Calculated properties

With r2SCAN, we obtain for GaZnIrSr in R3m an E_form of -0.48 eV atom⁻¹.
With r2SCAN, we obtain for Rh2P in Fm-3m a bulk modulus K of 247 GPa.